- rhombohedral Sr$_{2}$BN$_{2}$Br (space group R$\bar{3}$m): r²SCAN optical dielectric constant calculated with r2SCAN 3.37
- tetragonal NaGeBO$_{4}$ (space group I$\bar{4}$): r²SCAN optical dielectric constant calculated with r2SCAN 2.70
- chalcopyrite MgSiAs$_{2}$: r²SCAN optical dielectric constant calculated with r2SCAN 8.66
- rhombohedral ZnAlAsSe (space group R3m): r²SCAN optical dielectric constant calculated with r2SCAN 7.30
- rhombohedral K$_{3}$Cu$_{3}$P$_{2}$ (space group R$\bar{3}$m): r²SCAN optical dielectric constant calculated with r2SCAN 6.75
- monoclinic CdSiAsP (space group Cc): r²SCAN optical dielectric constant calculated with r2SCAN 10.44
- rhombohedral Tl$_{2}$BaTe$_{2}$ (space group R$\bar{3}$m): r²SCAN optical dielectric constant calculated with r2SCAN 8.81
- Sr3Zr2O7 (space group Ccce): r²SCAN optical dielectric constant calculated with r2SCAN 4.00
- tetragonal RbZn$_{4}$P$_{3}$ (space group P4/mmm): r²SCAN optical dielectric constant calculated with r2SCAN 8.57
- orthorhombic RbLiPbO$_{3}$ (space group Cmcm): r²SCAN optical dielectric constant calculated with r2SCAN 3.80
- monoclinic SrBiO$_{3}$ (space group P2$_{1}$/c): r²SCAN optical dielectric constant calculated with r2SCAN 6.97
- monoclinic Sr$_{6}$Y$_{2}$Ga$_{4}$O$_{15}$ (space group P2/c): r²SCAN optical dielectric constant calculated with r2SCAN 3.46
- Sc2ZrWO8 (space group I-4): r²SCAN optical dielectric constant calculated with r2SCAN 5.01